{"compound": "amorphous InGaZnO4", "system": "Ga atom (bonded to 4 O; 3.75 Å from the defect) at an O vacancy holding one H (charge -1; as H on metal; the missing O was bonded to 3 In and 1 Ga; nearest metals Ga at 2.0 Å, Ga at 2.2 Å, In at 2.3 Å, In at 2.3 Å and In at 2.9 Å)", "method": "LAK on r2SCAN geometries", "remark": "such values missed their lab check; a learned potential made the glass; metals trap two of the electrons, and in HSE06 such forms are almost never as stable as charge +1; includes a lasting rearrangement of the glass", "⁷¹Ga C_Q [MHz]": 15.2}
{"compound": "alpha-quartz SiO2", "space_group": "P3221", "system": "interstitial N, net spin 1 μB at charge -2 and 0 μB at charge -3, in a metastable form at charge -3", "method": "DD-r2SCAN", "remark": "one charge is never the lowest (negative U); an unsure charge correction", "mass-weighted displacement ΔQ between charge states -2 and -3 [amu^½ Å]": 10.02, "maximum atomic displacement between charge states -2 and -3 [Å]": 0.67}